Calculated properties

r2SCAN ΔSCF on HSE06 geometries run on orthorhombic Hf0.5Zr0.5O2(100)/amorphous SiO2 stack, Hf atom (bonded to 6 O at 2.06 to 2.30 Å; 2.1 Å from the defect's centre; 4.0 Å into the orthorhombic Hf0.5Zr0.5O2 from the interface) at an O vacancy (charge -2; 4.5 Å into the orthorhombic Hf0.5Zr0.5O2 from the interface) in a stack (remark: atoms' shifts narrowly missed their lab check; one small model of the interface; the alloy is an ordered stand-in; the frozen core made Hf's shifts 21% too large in test molecules) finished: Hf 4f BE shift with respect to the mean line of pristine o-Hf0.5Zr0.5O2 = -1.09 eV
HSE06 ΔSCF run on a-HfO2/a-SiO2 stack, Hf atom (bonded to 7 O at 2.02 to 2.71 Å; bonded to the added O; 1.6 Å into the amorphous HfO2 from the interface) at interstitial O (charge 0; 1.8 Å into the amorphous HfO2 from the interface) in a stack (remark: atoms' shifts narrowly missed their lab check; one small model of the interface; includes a wider rearrangement of the stack; atoms move off their sites; the frozen core made Hf's shifts 21% too large in test molecules) finished: Hf 4f XPS peak shift toward higher binding energy from the average position inside the amorphous HfO2 before the defect is introduced = -0.01 eV
PBEsol ΔSCF on r2SCAN geometries run on AlN, B_Al–Hf_Al, charge -1, atom: Hf with 4 N at 2.02 to 2.16 Å and 1 B at 2.35 Å, part of the defect (remark: such values missed their lab check, which had only other elements; the ground state's spin is unsure; the frozen core may make Hf's shifts 10 to 20% too large) finished: Hf 4f BE shift referenced to the hafnium-on-aluminum defect with charge +1 = -1.74 eV
LAK ΔSCF on r2SCAN geometries run on metal-insulator-metal stack (monoclinic HfO2(010), Mo(110) electrodes, O excess of 5.6 atoms/nm²), Hf atom (bonded to 1 H at 1.98 Å and 6 O at 2.06 to 2.29 Å; bonded to the added H; 2.7 Å into the monoclinic HfO2(010) from the electrode's outer plane) at interstitial H (1.6 Å into the monoclinic HfO2(010) from the electrode's outer plane) in a stack (remark: atoms' shifts narrowly missed their lab check; one small model of the interface; the shift's zero is unsure by a few tenths of an eV; the frozen core made Hf's shifts 21% too large in test molecules) finished: binding-energy shift of the Hf 4f photoelectron line from its mean position in defect-free m-HfO2(010) at 3–5.5 Å from the metal = -0.77 eV